## monoclinic hafnium(IV) oxide (space group P21/c), Lu dopant on a Hf site, charge +1, spin 1, about C1 symmetry, nucleus: O with 3 Hf at 2.05 to 2.15 Å, 2.66 Å from the atom with the most spin
PBEsol on HSE06 geometries results
remark: a lower, rearranged state exists; the sign means little, as η is near 1
¹⁷O quadrupole coupling constant: -0.64 MHz

## monoclinic ZrO2 (space group P21/c), Nb on Zr's site, charge 0, spin 1/2, about C1 symmetry, nucleus: O with 1 Nb at 2.05 Å and 2 Zr at 2.05 to 2.17 Å, 2.05 Å from the atom with the most spin
r2SCAN on HSE06 geometries results
¹⁷O quadrupole coupling constant: -1.25 MHz
integrated spin magnetization in the atom's Voronoi volume: 0.028 electrons